Simulation summary

Task: estimate the LDA result for Y3BiCl12 in Im-3m (remark: doubtful: the cell and its end members may not have kept one structure).
Answer: BiCl3–YCl3 mixing energy (Pm-3m endmembers as reference) 13.88 meV per atom

Task: estimate the PBE result for YBiCl6 in P4/mmm (remark: doubtful: it includes the strain energy of another functional's geometry).
Answer: BiCl3–YCl3 mixing energy (Pm-3m endmembers as reference) 12.9 meV per atom